According to HSE, CrCoSi (101) in Pnma, orthorhombic (CrSi-terminated, with Cr beneath, from the bulk band edges) has an ionization energy of 4.2 eV.
At the r²SCAN level, L12 ScPd3 (100) (terminated by 2 Pd, with ScPd beneath) shows a work function Φ of 4.8 eV.
According to r²SCAN, a dilute Y solute in MoCoB in Pnma (remark: it replaces Mo) has a ΔH_sol at saturation of 2.61 eV and a solute misfit volume of 8.4 Å³ per solute atom.
According to r2SCAN with HSE06 band edges, W replacing Sb (WSb) in AlSnSbO6 in P-31c, trigonal (remark: further charges may be stable) has a luminescence band width at 300 K for capture of a hole by the defect with charge 0 of 0.62 eV.
According to r²SCAN, a random alloy of CuSc0.733Ga0.267O2 in R-3m has an E_f of -2.3 eV atom⁻¹.
According to DD-RSH-CAM, Si on Al's site in Rb2NaAl6F21 in C2 (site 4c at 0.19 0.22 0.31) (remark: By its imaginary polar vibration the perfect crystal would distort at 0 K, and these numbers are for the undistorted form) has a (1+/1−) defect level above the top of the valence band of 11.82 eV and a (1+/1−) defect level below the bottom of the conduction band of 2.76 eV.
At the HSE level, SrGe2F6 (110) in C2/m, monoclinic (F-terminated, with Sr beneath, from the bulk band edges) shows an ionization energy of 6.2 eV.
According to r2SCAN with HSE06 band edges, Ca4SiN4 in P2_1/c, monoclinic has a Fermi-level limit for hole doping measured upward from the top of the valence band of 0.50 eV and an E_C − E_F at the n-type dopability limit of -0.72 eV.
According to r²SCAN, CaNiAs (0001) in P-6m2, hexagonal (terminated by a half-occupied layer of Ca, with NiAs beneath) has a surface energy per unit area of 1.3 J m-2.
According to HSE, the (101) surface of Lu2Ge2O7 in P41212 (ending in O over O, from the bulk band edges) has an electron affinity of 3.0 eV.
At the r2SCAN+rVV10 level, InGeTe3 (0001) in R-3, rhombohedral (terminated by 3 Te, with Ge beneath, from the bulk band edges) shows an electron affinity of 4.6 eV.
At the r2SCAN with HSE06 band edges level, O on P's site in MgBeSi2P4 in I-4 shows an unpaired electron count at charge +1 of 0.00, an unpaired electron count at charge 0 of 1 and an unpaired electron count at charge -1 of 0.00.
According to r2SCAN with HSE06 band edges, Se vacancy in Zn3SeS2 in Cc (in the growth that favours it most) (remark: further charges may be stable) has a formation energy in the +2 charge state with the Fermi level at the valence band maximum of -0.82 eV, a formation energy in the +1 charge state with the Fermi level at the valence band maximum of 1.13 eV, a formation energy in the 0 charge state with the Fermi level at the valence band maximum of 2.29 eV, a formation energy in the -1 charge state with the Fermi level at the valence band maximum of 4.93 eV and a formation energy in the -2 charge state with the Fermi level at the valence band maximum of 7.42 eV.
At the r²SCAN level, Mo2Cr3C2 (001) in C2/m, monoclinic (Cr-terminated, with Mo beneath and, on the other side, Mo-terminated, with C beneath) shows a mean specific surface energy of 2.83 J m-2 and an average tensile surface stress (τ_11 + τ_22)/2 of 1.2 N/m.
At the r2SCAN+rVV10 level, CaYAuTe3 (001) in P2_1/m, monoclinic (terminated by 2 Te, with Y beneath, from the bulk band edges) shows an electron affinity of 4.4 eV.
According to r2SCAN+rVV10, ordered Sr1.5Ca0.5N in C2/m, monoclinic has a calculated monolayer band gap of 0.00 eV.